We ran r2SCAN meta-GGA on Ti7V6 (space group R-3m) and found that its magnetic moment at the V site is 0.12 μB.
When HfCu2Zn2 (space group Pmmn) is calculated with r2SCAN meta-GGA, the volume per atom is 14.6 Å³/atom.
When Mg6Au5 (space group Immm) is calculated with r2SCAN meta-GGA, the calculated E_gap is 0.00 eV.
When K2CuAsCl6 (space group C2) is calculated with r2SCAN+rVV10, the electron effective mass at 21° from [101] is 0.31 m₀, the me* along b is 0.73 m₀ and the electron effective mass at 8° from [10−1] is 0.96 m₀.
We ran HSE06 hybrid DFT on Na2In2Te3Se (space group C2) and found that its calculated smallest direct gap is 2.14 eV, its calculated band gap including spin-orbit coupling is 1.97 eV and its calculated lowest direct bandgap including spin-orbit interaction is 1.97 eV.
When BaNiSn3 (space group Pmn2_1) is calculated with r2SCAN meta-GGA, the unscreened free-electron (Drude) plasma energy is 1.85 eV, the minimum unscreened ħω_p over polarizations is 1.51 eV, the lowest plasmon energy is 11.51 eV, the plasmonic quality factor −ε1/ε2 at 633 nm is 0.34, the solar absorptivity of the opaque material is 39 % and the T_lum (film thickness 10 nm) is 24 %.
We ran r2SCAN meta-GGA on CaGeIrO5 (space group C2/c) and found that its magnitude of the spin contribution to the iridium magnetic moment in the presence of SOC is 0.11 μB.
When terbium gallium garnet (Tb3Ga5O12) is calculated with r2SCAN meta-GGA, the Bader volume averaged over Tb sites is 13.2 Å3, the Bader volume averaged over Ga sites is 8.1 Å3 and the Bader volume averaged over O sites is 12.7 Å3.